Calculated properties

compound; symmetry; case; theory; remark; result
an extra Au atom in amorphous SiO2; -; charge +2, mean over cells' lowest sites; r2SCAN meta-GGA; a learned potential made the glass; "Bader charge of Au 1.01 e; net spin moment 1 μB"
interstitial Au in amorphous La2O3; -; charge +1, mean over cells' lowest sites; r2SCAN meta-GGA; a learned potential made the glass; "Bader charge of Au 0.23 e; net spin moment 0.0 μB"
W; No. 223; vacancy-mediated migration of Au, on W's site, paired with a vacancy of W; r2SCAN meta-GGA; -; "Bader charge of Au (at the transition state) -1.05 e; magnetic moment of Au (at the transition state) 0 μB; relaxation volume (at the transition state) -4.0 Å³; shortest Au-W distance (at the transition state) 2.60 Å"